First-principles data

We ran r2SCAN on hexagonal Lu2In in P63/mmc and found that its V/N is 26 Å3/atom.